Simulation summary

Crystal & Symmetry & Case & Theory & Magnetic moment of Fe [μB] \\
\hline
Ti3SiC2 & P63/mmc & interstitial Fe & RPBE on r2SCAN geometries & 0.97 \\
MoC (molybdenum monocarbide) & P-6m2, no. 187 & Fe substituting for Mo & RPBE on r2SCAN geometries & 0 \\